Calculated properties

Q: What does rev-vdW-DF2 give for CH2OH on CH2CHCH2-precovered Mo(321) (2.7 CH2CHCH2/nm²) (surface cell area 1.11 nm²)?
A: The shortest bond from adsorbate C to surface Mo is 2.25 Å, the shortest bond from adsorbate O to surface Mo is 2.16 Å, the C-H bond length within the adsorbate is 1.10 Å, the C-O bond length within the adsorbate is 1.52 Å and the O-H bond length within the adsorbate is 0.98 Å.